Calculated properties

With HSE06, we obtain for CdPb4STe4 [No. 160] (+3.6% shear strain between [11-20] and [1-100]) an average nearest-neighbour interatomic distance of 3.031 Å, a distance from lead to the closest atom in its first coordination shell of 2.906 Å and a longest Pb–neighbour distance in the first coordination sphere of 3.354 Å.